DFT results

According to PBEsol, the (10-10) surface of Sc2HfB6 in P6/mmm (18.8 Å film) has an average DOS within approximately ±0.2 eV of the Fermi level of 0.286 states/eV per atom. At the r2SCAN level, Ag at the Zn position in hexagonal ZnTe in P6$_4$22 (on 1 of 12 sublattice sites) shows an a-axis length of 4.315 angstrom, a cell parameter along the c axis of 9.666 angstrom, a ⟨d$_{NN}$⟩ (dopant site, 4-fold coordination) of 2.779 angstrom and a relative change in volume per atom of 0.630 %. According to r2SCAN+D3(BJ), a (11$\bar{2}$0) slab of hexagonal Lu$_2$O$_2$Se in P6$_3$/mmc (thickness t = 7.4 Å) has a VBM depth below vacuum of 5.24 eV. At the HSE06 level, the (10-10) surface of CuPtF6 in R-3 (7.2 Å film) shows an electron affinity χ of 8.78 eV.